Computed values

gas-phase reaction GeCl3(SH) → GeCl3 + SH
functional: a collision-limit estimate on PBE0-D3(BJ)
remark: not checked against measurements
upper-bound log10 k(p→∞) at 200 °C, with k in s⁻¹: -15.4
upper-bound log10 k(p→∞) at 300 °C, with k in s⁻¹: -9.6
upper-bound log10 k(p→∞) at 400 °C, with k in s⁻¹: -5.6

a single Co adatom on Cu(100), unreacted with the surface
functional: RPBE
remark: the same calculation in r2SCAN+rVV10 missed its lab check
energy gain on adsorption of an isolated atom, E(slab) + E(free atom) − E(adatom/slab): 2.61 eV

rutile SnO2 in P42/mnm, Ti on Sn's site, charge +1, spin 1/2, about C2v symmetry, nucleus: Sn with 6 O at 2.02 to 2.20 Å, 2.2 Å from the atom with the most spin, mean of 2 alike
functional: r2SCAN on HSE06 geometries
spin-up minus spin-down electron count in the atom's Voronoi cell: -0.007 electrons

amorphous InGaZnO4 of low density (4.75 g/cm³), In atom (with a share of the trapped electrons; neighbours O at 2.08, 2.11, 2.14 and 2.15 Å; nearest metal In at 2.96 Å; 1.88 Å from the defect) at an O vacancy (charge 0; the missing O was bonded to 3 In; nearest metals In at 1.7 Å, In at 1.9 Å, In at 2.0 Å, Zn at 3.1 Å and Zn at 3.4 Å)
functional: HSE06 ΔSCF on r2SCAN geometries
remark: not checked against measurements; a learned potential made the glass
In 3d chemical shift in binding energy, referenced to the average of all In sites in the defect-free film: -0.49 eV

Ge(110) surface with all other sites capped by H, band of the bend of GeH bonded to three Ge (mixed with the wag of AsH2 bonded to Ge; 5 modes per cell) at the reacting site after the step AsH3(g) → AsH2* + H* (at two bonded surface atoms (bare Ge and bare Ge)), computational cell 1.4 nm² in area
functional: r2SCAN+rVV10
remark: not checked against measurements; this method's intensities are noisy on Si and Ge, and weak ones by twofold or more; the product may have lower forms
IR intensity per cell from the dynamic dipole normal to the surface: 7.5 km/mol

4H-SiC in No. 186, oxygen substitutional on carbon complexed with an oxygen substitutional on carbon, 4H polytype, charge +2, on the C site with 4 Si at 1.88 to 1.90 Å, atom: O with 3 Si at 1.80 to 1.83 Å, part of the defect
functional: r²SCAN
QTAIM atomic charge of O in the ground state: -1.70 e

BH2OC(CH3)(CHC(CH3)(O))(ads) on Pt(111)
functional: rev-vdW-DF2
remark: this method missed its lab check
adsorption energy (negative values indicate binding): -0.50 eV
formation energy referenced to gas-phase BH3, H2O, CH4 and H2: 3.05 eV

reaction Co(CH2CHCH)* → Co* + CH2CHCH* on Si-terminated CoSi2(111)
functional: rev-vdW-DF2
remark: the barrier may be too low, as DFT didn't follow the whole path
Co–C distance in the transition state, breaking bond: 3.26 Å
magnitude of the TS imaginary frequency with the slab atoms held fixed: 24 cm-1
net Bader charge on the adsorbate in the activated complex: -1.02 e
zero-point energy correction to the forward activation energy: -0.03 eV

amorphous phase of In-Ga-Zn-O with 2:1:1 cation stoichiometry, In atom (neighbours O at 2.07, 2.11, 2.12, 2.18 and 2.19 Å; nearest metal In at 3.08 Å; 4.95 Å from the defect) at an O vacancy (charge +1; the missing O was bonded to 2 In and 2 Zn; nearest metals Zn at 2.2 Å, In at 2.2 Å, In at 2.3 Å, Zn at 2.5 Å and Zn at 3.5 Å)
functional: LAK on r2SCAN geometries
remark: not checked against measurements; a learned potential made the glass; it may ionize in a larger cell; the isotropic part lacks core polarization; this form is never the stable one in HSE06
A_iso(¹¹⁵In): 80.0 MHz
smallest-magnitude principal value of the ¹¹⁵In hyperfine tensor: 78.0 MHz
second-strongest principal hyperfine coupling to the indium-115 nucleus: 78.0 MHz
¹¹⁵In hyperfine interaction along the principal axis of strongest coupling: 83.0 MHz

the reaction CH3I* → CH3* + I* on Al-terminated Al3Ti(110)
functional: harmonic transition-state theory on r2SCAN+rVV10//rev-vdW-DF2
remark: the same calculation in rev-vdW-DF2 missed its lab check on barriers
lg(k_fwd/s⁻¹) at 200 °C: 6.1
lg(k_fwd/s⁻¹) at 300 °C: 7.2
lg(k_fwd/s⁻¹) at 400 °C: 8.0
log10 of the backward rate constant in site⁻¹ s⁻¹ at 300 °C and unit coverages: -5.0
common logarithm of the reaction probability per molecule striking the surface from the gas at 300 °C: -4.0

amorphous phase of In-Ga-Zn-O with 1:3:2 cation stoichiometry, Ga atom (bonded to 4 O; 2.95 Å from the defect) at interstitial H (charge +1; as a hydroxyl; nearest metals Ga at 2.4 Å, Zn at 2.5 Å, Zn at 2.8 Å, Zn at 2.9 Å and Zn at 2.9 Å)
functional: r²SCAN
remark: such values missed their lab check; a learned potential made the glass
C_Q (e²qQ/h) of ⁷¹Ga: 25.8 MHz
electric-field-gradient (EFG) asymmetry η: 0.36

cluster of 4 Ag atoms on the bare monoclinic HfO2(-111) surface, most favorable adsorption geometry found, cluster unreacted with the surface
functional: r2SCAN+rVV10
remark: this method missed its lab check
binding energy per atom relative to isolated adatoms (positive = bound): 1.00 eV
E_(N−1) + E1 − EN (adsorbed clusters and isolated adatom): 1.55 eV
energy per atom relative to the bulk metal: 1.19 eV
Eb = (E_slab + n E_atom − E_cluster/slab)/n: 1.98 eV
dissociation energy into adsorbed 2-atom and 2-atom clusters: 0.62 eV

Sn adatom on free-standing monolayer 2H-MoSe2
functional: r2SCAN+rVV10
remark: not checked against measurements
binding energy of the free neutral atom to the sheet (positive if bound): 1.12 eV

electron ionization of gaseous P(NH2)3 with neutral loss of P(NH2)2 to leave NH2⁺ and 2 free electrons
functional: r2SCAN-D4//ωB97X-D3(BJ)
remark: not checked against measurements
reaction threshold energy from thermochemistry at 0 K: 14.33 eV

B2 LaMg in Pm-3m, r2SCAN structure
functional: r2SCAN + Boltzmann transport with a constant mean free path
remark: not checked against measurements
orbital MR (B ⊥ I, Bλ = 100 T nm, three-axis average): 0.47 %
orbital MR (B ⊥ I, Bλ = 1000 T nm, three-axis average): 11 %
orbital Δρ∥/ρ0 averaged over three axes at Bℓ = 100 T·nm: 0.25 %
orbital Δρ∥/ρ0 averaged over three axes at Bℓ = 1000 T·nm: 7.6 %

gaseous Ru(allyl)2(CO)2, name: bis(allyl)dicarbonylruthenium
functional: ωB97M-V//ωB97X-D3(BJ)
remark: not checked against measurements
vertical ionization energy: 8.25 eV
ionization energy (adiabatic): 7.52 eV
adiabatic EA with rearrangement of the anion: 0.21 eV
vertical detachment energy of the rearranged anion: 1.67 eV

the gas-phase dissociation InMe(OAc)⁻ → InMe⁻ + OAc
functional: ωB97M-V//ωB97X-D3(BJ)
remark: not checked against measurements
dissociation energy (T = 0 K): 4.64 eV

As dangling bond (backed by two Ga and one As) near the interface of Al2O3 on As-terminated GaAs(001), 1.6 Å into the GaAs from interface 2, the lower As-terminated (001) face of GaAs against Al2O3, total charge 0, reaction: As-H → bare As + H in a nearby bond
functional: HSE06
remark: one path at one site in one model; the bonds that change differ from those named; not checked against measurements
reaction energy (negative = exothermic): -0.46 eV

amorphous phase of In-Ga-Zn-O with 5:1:6 cation stoichiometry, O atom (bonded to 4 Zn at 1.95 to 2.10 Å), pristine, quenched model 3
functional: r2SCAN with semicore states
remark: such values missed their lab check; a learned potential made the glass
¹⁷O NMR quadrupolar coupling parameter C_Q: 1.37 MHz

F/a-SiO2 at 4.1 F atoms nm⁻², Mo atom (in Cl3MoO; bonded to O and 3 Cl, and to O of the surface) of reacted MoOCl4 (split into Cl3MoO (on O) and Cl (on Si)), adsorbate coverage of 0.69 per nm²
functional: r2SCAN on r2SCAN+rVV10 geometries
remark: one small patch, and a learned potential made the glass; the surface is metastable, as it has a lower form; other products may be lower; less sure, as electrons probably drifted into a level that the hole pulls down
net Bader charge of the core-ionized molybdenum atom, core-hole charge included: 2.14 e
Bader electron gain ΔN of the adsorbate in response to core ionization (overestimates the transferred charge): 0.33

α-Al2O3 in R-3c, vacancy of Al next to interstitial H, charge -2, C1 symmetry, local vibrational mode: the 2nd highest of 3, a bend or wag of H across its bond to O
functional: r²SCAN
fraction of the mode's kinetic energy localized on the defect's H atom: 0.86
normalized kinetic energy distribution (KED) weight in the mode for a neighboring O atom 0.99 Å away from the defect's H: 0.08
angle between the c axis and the displacement of the defect H atom: 41 degrees

Σ43 (335)[1-10] symmetric tilt grain boundary in bcc Ta
functional: r²SCAN
remark: a lower structure may exist; may depend on the cell's size
minimum Ta-Ta internuclear distance: 2.60 Å

single Si vacancy in the near-interface region of SiO2 on (110)-oriented Si, 1.0 Å into Si from interface 1, site bonded to 1 O and 3 Si
functional: r²SCAN
remark: one site in one model; one charge is only metastable; includes a wider rearrangement of the stack; the same calculation in HSE06 missed its lab check
(+1/0) charge transition level above the Si VBM: -0.02 eV
(0/-1) charge transition level above the Si VBM: 0.79 eV
(-1/-2) charge transition level above the Si VBM: 1.19 eV

Sc3SnB in No. 221, r²SCAN geometry
functional: r²SCAN
ρλ at constant λ: 59.6 ×10⁻¹⁶ Ω m²

gaseous Rh(SiH3), name: (silyl)rhodium
functional: ωB97M-V without VV10//ωB97X-D3(BJ)
remark: not checked against measurements
orientationally averaged static electronic polarizability: 10.7 Å^3

Si, interstitial manganese atom, overall spin moment 4 μB when the defect charge is +1, 3 μB when it is 0
functional: r²SCAN
ΔQ in the one-dimensional configuration coordinate diagram (+1/0): 1.14 amu^½ Å
largest shift in atomic position between the relaxed +1 and 0 charge states: 0.08 Å

amorphous In2O3, O atom (bonded to 3 In; 2.73 Å from the defect) at interstitial H (charge -1; as H on metal; nearest metals In at 1.8 Å, In at 2.0 Å, In at 3.1 Å, In at 3.4 Å and In at 3.4 Å)
functional: r²SCAN
remark: such values missed their lab check; a learned potential made the glass; usually not the lowest form at this charge; includes a lasting rearrangement of the glass
¹⁷O NMR quadrupolar coupling parameter C_Q: 6.04 MHz
electric-field-gradient (EFG) asymmetry η: 0.52

the gas-phase reaction MoBr4 → MoBr3 + Br
functional: r2SCAN+rVV10//PBE0-D3(BJ)
remark: not checked against measurements
reaction enthalpy at 298 K: 306.4 kJ/mol

cleavage of the Si–O bond by aqueous OH⁻ in the SiF3-OSi(OH)F2 cluster model of SiO2, extra explicit waters: 3, etchant: 1 M, mechanism: associative
functional: PBE0-D3(BJ)/SMD//B3LYP-D4
remark: this method missed its lab check; the change with temperature is unreliable
log10 of the pseudo-first-order Eyring rate constant per bond in s⁻¹ at 80 °C and 1 mol/L etchant: 3.3

process SiFClBr(g) + e⁻ → SiFCl(g) + Br⁺(g) + 2e⁻
functional: r2SCAN-D4//ωB97X-D3(BJ)
remark: not checked against measurements
reaction threshold energy from thermochemistry at 0 K: 14.22 eV

Mo adatom on freestanding N-doped divacancy graphene with 4 N atoms substituted at the vacancy edge, at the top of the penetration barrier
functional: r2SCAN+rVV10
perpendicular distance from the mid-plane of the sheet: 0.00 Å
Bader charge on the Mo atom: 1.50 e
closest Mo–N distance: 2.00 Å
E_def(sheet): 0.96 eV

amorphous Ga2O3, O atom (bonded to 4 Ga; to 3 Ga without the defect; 2.72 Å from the defect) at an O vacancy holding one H (charge +1; as H on metal; the missing O was bonded to 3 Ga; nearest metals Ga at 1.7 Å, Ga at 1.8 Å, Ga at 2.4 Å, Ga at 3.0 Å and Ga at 3.1 Å)
functional: r²SCAN
remark: such values missed their lab check; a learned potential made the glass; includes a lasting rearrangement of the glass
¹⁷O NMR quadrupolar coupling parameter C_Q: 3.20 MHz
electric-field-gradient (EFG) asymmetry η: 0.72